DFT results

r2SCAN predicts that Ti₂Pt₂S₆TeSe [P1] has a calculated bandgap of 0.28 eV.

optB88-vdW predicts that MgCd2Te3 [C2] (+1.5% shear strain between [100] and [010]) has a conduction-band effective mass of 0.08 mₑ.